Simulation summary

formula, case, method, remark, high-frequency dielectric constant perpendicular to the c axis, "ε_∞,∥"
Sr-Ti co-doped wurtzite GaN with 4.17% Sr and 4.17% Ti on the cation sites, "fully relaxed Ga44Sr2Ti2N48 supercell, one special quasi-random structure", LDA, the same calculation in r2SCAN+rVV10 missed its lab check, 5.96, 6.16
wurtzite-type Al0.67Sc0.33N with indium substituted on 2.08% of the cation sites, "fully relaxed Al31Sc16InN48 supercell, one special quasi-random structure", r2SCAN+rVV10, this method missed its lab check, 5.01, 5.26
Sc-substituted wurtzite GaN (25% of all cation sites) with neighboring c-plane cation layers filled one by one, Ga36Sc12N48 cell at its equilibrium lattice parameters, PBEsol, the same calculation in r2SCAN+rVV10 missed its lab check, 6.31, 6.25
wurtzite AlN with Mg on 16.7% of the cation sites and Zr on 16.7% of the cation sites, "(0001) film at +2% biaxial strain, one quasi-random Al32Mg8Zr8N48 cell", PBEsol, the same calculation in r2SCAN+rVV10 missed its lab check, 5.43, 5.75